Computed values

[DD-PBE0] interstitial O2 in amorphous Ga-Zn-O (Ga:Zn = 1:2), located by a void, where at net charge 0 it sits as triplet molecular O2, one O free of metal bonds and the other forming a 2.49 Å Zn–O bond, electron chemical potential at the CBM, gaseous O2 as reference state (remark: a learned potential made the glass; not checked against measurements, and a related check on crystals missed; without dispersion; one site in one model): defect formation energy, q = 0 = 0.47 eV, defect formation energy, q = -1 = -0.73 eV, defect formation energy, q = -2 = -1.82 eV
[HSE] interstitial N atom in the vicinity of the SiO2/Si3N4 interface, 5.9 Å from interface 1 on the amorphous Si3N4 side, Fermi level at the a-Si3N4 VBM, N2 molecules as reference, 3 Si neighbours (q = +1), 3 Si neighbours (q = -1) (remark: one site in one model; the defect moves or rebonds away from this site; not checked against measurements): formation energy (q = +1) = 0.87 eV